Computed values

We ran r2SCAN+rVV10 on monoclinic C11H10N2O in Cc and found that its Pugh ratio (K/G) is 2.01, its longitudinal wave velocity is 3.89 km s⁻¹, its transverse elastic wave velocity v_t is 2.13 km s⁻¹, its mean sound velocity v_m is 2.37 km s⁻¹, its θ_Debye is 345 K and its minimum lattice thermal conductivity κ_min is 1.1 W/(m K).
When tetragonal K4Ru2OBr10 in I4/mmm is calculated with r2SCAN+rVV10, the mean K Bader volume is 21.3 Å3, the mean Ru Bader volume is 13.5 Å3, the mean O Bader volume is 12.3 Å3 and the mean Br Bader volume is 35.1 Å3.
We ran r²SCAN on orthorhombic NiMnNp2S5 in Cmc21 and found that its saturation magnetic polarisation J_s is 0.73 T and its spin polarisation at the Fermi level is 100 %.
We ran r2SCAN+U shifted to the HSE06 gap on pyrochlore Hg2Mn2SF6 and found that its coefficient of direct absorption for 589 nm light is 0.14 per μm and its ideal solar cell efficiency η (thickness L = 0.5 μm, direct absorption) is 4.5 %.
We ran r²SCAN on monoclinic Sr3Ni4In2 in C2/m and found that its interband part of Im ε(ω) at a photon energy of 0.5 eV is 66, its interband part of Im ε(ω) at a photon energy of 0.75 eV is 32, its interband part of Im ε(ω) at a photon energy of 1 eV is 18, its interband part of Im ε(ω) at a photon energy of 1.25 eV is 17, its interband part of Im ε(ω) at a photon energy of 1.5 eV is 16 and its interband part of Im ε(ω) at a photon energy of 2 eV is 13.
When LaAgIn2 in I4/mmm is calculated with r²SCAN, the number of electrons in occupied 5s states per In atom is 1.2, the occupied In 5s band center relative to the Fermi level is -5.15 eV, the number of electrons in occupied 5p states per In atom is 1.9 and the occupied In 5p band center relative to the Fermi level is -2.16 eV.
When rhombohedral Rb3Y3NbS8 in R-3m is calculated with HSE06, the calculated min. direct gap is 1.44 eV.
When tetragonal CuFe2O4 in P4122 is calculated with r2SCAN+U shifted to the HSE06 gap, the refractive index for 589 nm light polarised normal to the c axis is 2.27 and the refractive index n_c at 589 nm is 2.11.